Calculated properties

Nb2W2CN3 in Cmmm | DFT (PBEsol) | density of states within about 0.2 eV of the Fermi energy: 0.510 states/eV per atom
LaPd2Ge2 in I4/mmm, -3% uniaxial strain along [001] | optB88-vdW | density of states within about 0.2 eV of the Fermi energy: 0.500 states/eV per atom | strain energy: 4.281 meV atom⁻¹ | uniaxial stress (+ tensile, − compressive): -2.340 GPa
KAgPbN2 in P-4m2 | DFT (PBE) | density of states within about 0.2 eV of the Fermi energy: 1.023 states/eV per atom
body-centered cubic Mo | PW91 | density of states within about 0.2 eV of the Fermi energy: 0.646 states/eV per atom | mean magnitude of the group velocity on the Fermi surface: 7.672 10⁵ m/s | Voigt–Reuss–Hill shear modulus: 114.7 GPa | polycrystalline Young's modulus (Hill): 299.5 GPa | elastic stiffness coefficient c11: 452.6 GPa | elastic stiffness coefficient c12: 159.9 GPa; vs experiment: shear modulus 119.49 GPa (298 K), Young's modulus 343 GPa (single crystal or bulk), C11 441 GPa (cubic, single crystal, 298 K, adiabatic), C12 168 GPa (single crystal, 298 K)